r2SCAN+rVV10 predicts that the etch step (*Si)SiHCl2 + H2O(g) → *SiH + SiHCl2(OH)(g) (H2O breaking the last Si-Si back bond) on Si(111), with one H on each top Si atom (1.15 nm² cell) has a zero-point vibrational energy (ZPVE) correction to the barrier height from the adsorbed state of -0.04 eV, a vibrational zero-point correction to the saddle-point energy relative to the infinitely separated reactants of -0.01 eV, a ZPE(adsorbed reactant state) − ZPE(separated reactants) of 0.03 eV and a zero-point energy correction to the reaction energy from separated reactants to separated products of -0.01 eV. r2SCAN+rVV10 gives the ligand transfer F* + AlCl(CH3)2 → Cl* + AlF(CH3)2, which hands Cl to a top Si atom (originally bonded to 3 O and 1 F) on α-cristobalite SiO2(101) with 4.9 F per nm² (1.63 nm² cell) (remark: the saddle covers only part of the step) a ΔE_ZPE for the barrier measured from the adsorbed state of 0.00 eV and a change in zero-point energy from the separated reactants to the transition state of 0.03 eV.